compound	system	method	shortest C-Ir distance (adsorbate C, surface Ir) [Å]	internal C-O bond length of the adsorbate [Å]
CO adsorbed on Ir(111) precovered with 3.9 CO per nm²	1.03 nm² cell	rev-vdW-DF2	1.85	1.16